According to DD-PBE0, O interstitial in amorphous In-Zn-O (In:Zn = 2:1) (where, in charge state 0, a peroxide bond joins an O with 2.17 and 2.18 Å bonds to In and an O with 2.14 and 2.26 Å bonds to In, EF at the conduction band bottom, referenced to half the energy of O2) (remark: a learned potential made the glass; not checked against measurements, and a related check on crystals missed; a single hole may be bound too weakly; one site in one model) has a defect formation energy E^f[X^q] for q = -1 of 0.28 eV.

According to RPBE//rev-vdW-DF2, CH2C/C49-TiSi2(021) (Si-terminated, a < c < b) (remark: the same calculation in rev-vdW-DF2 missed its lab check) has a ΔEf [CH4(g)/H2(g) reference] of 2.81 eV.

According to HSE06, an O vacancy holding one H in amorphous InGaZnO4 (mean over 3 sites with 1 In + 2 Ga + 1 Zn around the site, Fermi level at the conduction band minimum, against ½O2 and ½H2) (remark: a learned potential made the glass; not checked against measurements) has a defect formation energy E^f[X^q] for q = +1 of 3.24 eV.

At the RPBE//rev-vdW-DF2 level, ring fragment cyclo[CH2CH2CH2CH2CH] adsorbed on the Si-terminated CoSi2(111) facet (remark: the same calculation in rev-vdW-DF2 missed its lab check) shows a ΔEf [CH4(g)/H2(g) reference] of 4.75 eV.

At the RPBE//rev-vdW-DF2 level, cyclo[C(CH)CCCHCH] on Si-terminated PtSi(011) (axes b < a < c) (remark: the same calculation in rev-vdW-DF2 missed its lab check) shows a ΔEf [CH4(g)/H2(g) reference] of 9.48 eV.

At the r2SCAN+rVV10//rev-vdW-DF2 level, MoCp adsorbed on Si-terminated Mo5Si3(110) (remark: the same calculation in rev-vdW-DF2 missed its lab check) shows a ΔEf (vs. Mo(s), CH4(g), H2(g)) of 4.78 eV.

At the optB88-vdW//rev-vdW-DF2 level, CHC(C)OH/Cu(111) (remark: the same calculation in rev-vdW-DF2 missed its lab check) shows a formation energy E_f with respect to gaseous CH4, H2O and H2 of 6.06 eV.

According to rev-vdW-DF2, Al(iPr-amd)(CH3) on the Al/Co-terminated CoAl(110) surface (iPr-amd: N,N'-diisopropylacetamidinate) (remark: this method missed its lab check; some starts fell apart, so it may be short-lived) has a formation energy relative to Al(s), CH4(g), NH3(g) and H2(g) of 4.31 eV.

According to r2SCAN+rVV10//rev-vdW-DF2, CHNH2/Ru(10-15) (remark: the same calculation in rev-vdW-DF2 missed its lab check) has a formation energy E_f with respect to gaseous CH4, NH3 and H2 of 0.37 eV.

According to optB88-vdW//rev-vdW-DF2, NH/Mo(321) (remark: the same calculation in rev-vdW-DF2 missed its lab check) has a ΔEf [NH3(g)/H2(g) reference] of -1.37 eV.

At the RPBE//rev-vdW-DF2 level, Al(CH2CHCH2)Cl adsorbed on Al/Ir-terminated IrAl(110) (remark: the same calculation in rev-vdW-DF2 missed its lab check) shows a formation energy relative to Al(s), CH4(g), HCl(g) and H2(g) of 0.87 eV.

At the r2SCAN+rVV10//rev-vdW-DF2 level, Ti(HBr)(NH) adsorbed on N/Ti-terminated TiN(100) (remark: the same calculation in rev-vdW-DF2 missed its lab check) shows a formation energy relative to Ti(s), HBr(g), NH3(g) and H2(g) of -0.04 eV.